Crystal  Symmetry  Case  Method  Remark  Result  expt.
monoclinic Cu<sub>2</sub>CdSiSeTe<sub>3</sub>  Cm  -2% uniaxial deformation along [100]  GW (G0W0 from HSE06)  -  computed minimum vertical band gap 1.289 eV  -
orthorhombic VPd<sub>3</sub>Au<sub>2</sub>  Cmmm  -  SevenNet-l3i5 (machine-learned potential)  not the ground state  E<sub>f</sub> -0.2 eV atom⁻¹  -
rhombohedral PbSc<sub>2</sub>HfO<sub>6</sub>  R3  -  GGA-PBEsol  -  E<sub>f</sub> -3.0 eV atom⁻¹  -
trigonal Al<sub>3</sub>NPAs  P3m1  +0.5% isotropic strain within the (11-20) plane  DFT-LDA  -  computed band gap 0.0 eV  -
rhombohedral TlAsTe<sub>2</sub>  R3m  -  GGA-PBEsol  -  G<sub>VRH</sub> 20.00 GPa; polycrystalline Young's modulus (Hill) 51.27 GPa; C11 64.41 GPa; C12 25.20 GPa; C13 27.98 GPa; C33 61.34 GPa  -
B2 CoFe  Pm-3m  -2.4% isotropic strain within the (110) plane  r²SCAN  -  total magnetic moment per atom 2.4 μB per atom  unstrained CoFe (Pm-3m): saturation moment per atom = 2.4 μB (nearly complete atomic order)
Mg6SO3Se2  P1  -  GGA-PBEsol  -  bulk modulus B<sub>0</sub> 61 GPa  -
trigonal InGa<sub>5</sub>Bi<sub>6</sub>  P3m1  -3% equibiaxial strain in (0001), other strain components zero  PET-OMAD-S (machine-learned potential)  -  min. optical phonon freq. at Γ (imag. as negative) 12.12 cm⁻¹  -
LaNbS4  I41/a  -  r²SCAN  -  a 6.443 angstrom; lattice parameter c 14.52 angstrom; density 3.968 g/cm3; mean NN distance 2.406 angstrom; mean separation ⟨d⟩ between lanthanum and its 8 closest neighbors 3.004 angstrom  -
orthorhombic TaPd<sub>2</sub>  Immm  -  optPBE-vdW  doubtful: the average over energy may be far from the value at the Fermi level itself, and can even change the other way  N(E) within ~0.2 eV of E<sub>F</sub> 0.603 states/eV per atom  -
orthorhombic MnPt  Pmma  -  DFT-LDA  -  total magnetic moment per atom 0.0 μB per atom  -
ZrTaHf2  Fm-3m  -  r²SCAN  -  mean atomic volume 21 Å³/atom  -